Calculated properties

According to r2SCAN shifted to the HSE06 gap, K4Pd(PO4)2 in C2/m has a refractive index in the long-wavelength limit of 1.61, an ε$_{∞}$ of 2.60, an index of refraction at 589 nm of 1.63, a long-wavelength birefringence of 0.169, a birefringence at 589 nm of 0.194 and an Abbe no. of 38. According to r2SCAN meta-GGA, NbNiRh in Amm2 has an unscreened intraband plasma energy of 3.91 eV, a lowest unscreened intraband plasma energy over electric-field directions of 2.31 eV, a lowest plasmon energy of 12.16 eV, a solar absorptance α$_{s}$ (opaque) of 40 %, a luminous transmittance of a 10 nm thick film of 14 % and a hyperbolic window width of 0.00 eV. According to r2SCAN meta-GGA, SmCu₂Si₂ in No. 139 has a real part of the dielectric function at 633 nm of -0.02 and an ε″(633 nm) of 20. At the r2SCAN meta-GGA level, Nb$_{5}$B$_{2}$Sb in I4/mcm shows an ε$_{2}$^inter(3 eV) of 16 and an ε$_{2}$^inter(5 eV) of 13. At the r2SCAN meta-GGA level, Hf$_{2}$TiIr$_{3}$ in Immm shows a real part of the dielectric function at 633 nm of 11 and an ε″(633 nm) of 21. According to r2SCAN meta-GGA, La$_{4}$Co$_{2}$Pd in I$\bar{4}$2d has an electric field gradient V$_{zz}$ at La of -7.72 ×10²¹ V/m², an EFG asymmetry parameter η at the La site of 0.88, a La quadrupolar coupling constant C$_{Q}$ (absolute value) of 38.4 MHz, a max. NQR freq. (La) of 7.56 MHz, an electric field gradient V$_{zz}$ at Co of -8.33 ×10²¹ V/m² and an EFG asymmetry parameter η at the Co site of 0.91. At the r2SCAN meta-GGA level, AcMoO$_{4}$Br in C2/m shows an electron occupation of the 2p subshell per oxygen atom of 4.7, an occupied O 2p band center relative to the valence band maximum of -3.37 eV, an electron occupation of the 4p subshell per bromine atom of 5.4 and an occupied Br 4p band center relative to the valence band maximum of -0.99 eV. According to r2SCAN meta-GGA, CaNbRh$_{2}$ in P4/mmm has a density of states at the Fermi energy of 0.80 per eV per atom.